## tetragonal InAlN2 [P-4m2, #115], using the GaAlN2 cell parameters
revTPSS results
electron effective mass m*: 0.21 m₀

## α-Mg, (11-20) in-plane biaxial strain of -3.6%
rVV10 results
remark: without LO-TO splitting
highest optical phonon frequency at Γ: 291 1/cm
lab value: unstrained Mg (hcp, P63/mmc): highest zone-centre phonon = 7.23 THz (290 K, Γ3+ mode, from force-constant fit to measured phonon data)

## Ga6P4SbAs [Pm], -2.4% biaxial strain in the (001) plane
LDA results
theoretical lowest direct band-gap energy E_dir: 0.379 eV

## tetragonal YOCl [P4/nmm], +4.5% biaxial strain in the (110) plane
PBE results
lattice strain Δd/d0 of the (110) planes: -2.317 %